formula & space group & system & functional & remark & result & observed \\
\hline
VAl5 & P6322 & (10-10) surface, 4.2 Å film & PBEsol & - & density of states N(E) averaged over approximately E_F ± 0.2 eV 0.635 states/eV per atom; maximum site-projected spin moment 1.858 μ_B & - \\
monoclinic disilver dichromate (Ag2Cr2O7) & C2/m & - & r2SCANh & - & calculated width of the largest electronic gap close to E_F 1.953 eV; calculated HOMO-LUMO gap 1.953 eV & - \\
SrCaSi4 & I-4m2 & Na substituting for Ca, 1 in 5 & r2SCAN & - & lattice parameter a 4.356 Å; cell parameter along the c axis 13.67 Å; average distance from the dopant site to its 12 nearest neighbors 3.241 Å; ΔV_atom/V_atom 0.009 % & - \\
AlSiP3 & Pnma & (100) surface, 11.7 Å film & HSEsol & doubtful: it includes the strain energy of another functional's geometry & surface energy 1.00 J/m2 & - \\
tetragonal ordered TiPdAuIn0.5Al0.5 & P-4m2 & - & r2SCAN & - & density of states N(E) averaged over approximately E_F ± 0.4 eV 0.549 states/eV per atom & - \\
monoclinic Pd4TiZrHfAs4 & Pm & scandium-for-zirconium substitution, 1 in 4 & PBEsol & - & calculated HOMO-LUMO gap 0.000 eV & - \\
rhombohedral HfGa2MgO6 & R3 & neutral vacant oxygen site (site 2 of 2), 40-atom cell, from the pure elements & SevenNet-0 (machine-learned potential) & - & formation energy 4.92 eV & - \\
tetragonal plutonium(III) oxyfluoride (PuOF) & P4/nmm & - & r2SCAN & - & maximum site-projected spin moment 4.986 μ_B & - \\
rhombohedral ordered Cd0.6Zn0.4Se0.4Te0.6 & R3m & - & BEEF-vdW & - & calculated bandgap 0.40 eV & - \\
tetragonal AgBaSF & P4/nmm & (1 0 0)-oriented surface, 12.6 Å film & HISS & - & calculated bandgap 2.77 eV & - \\
FeCo2Ga & Fm-3m & Hg substituting for Ga, 1 in 8 & PBEsol & - & density of states N(E) averaged over approximately E_F ± 0.4 eV 0.510 states/eV per atom; spin polarization near the Fermi level -8.78 %; total magnetic moment per cell 39.54 μ_B; maximum site-projected spin moment 2.787 μ_B & - \\
RaSr3S4 & Cmmm & neutral Ra vacancy, 32-atom cell, from the pure elements & PBEsol & - & formation energy 6.87 eV & - \\
monoclinic RhInBr6 & C2 & nanosheet, 2 layers & rev-vdW-DF2 & - & ionization potential 6.58 eV & - \\
Al & R-3m & (0001) surface, 14.0 Å film & MEAM (force field) & - & surface energy 0.55 J/m2 & Al (Fm-3m): mean surface energy 0.98 J/m² (solid-vapor surface) \\
orthorhombic Bi4SO3Te2 & C222 & - & SevenNet-l3i5 (machine-learned potential) & - & mean atomic volume 22.1 Å³/atom & - \\
monoclinic ordered BeZnTe1.5S0.5 & Cm & - & PET-OMat-S (machine-learned potential) & - & incompressibility 53 GPa & - \\